Simulation summary

Q: What does PBE0-D3(BJ)//ωB97X-D3(BJ) give for the gas-phase dissociative ionization e⁻ + RhMe3 → RhMe2 + CH3⁺ + 2 e⁻ (remark: not checked against measurements)?
A: The thermodynamic threshold energy at 0 K is 12.37 eV.

Task: estimate the PBE0-D3(BJ)//ωB97X-D3(BJ) result for ion-pair production of H⁻ and the loosely bound complex [SnH$_2$]⁺ from SnH$_3$ by electron impact in the gas phase (remark: not checked against measurements).
Answer: thermodynamic threshold energy at 0 K 9.20 eV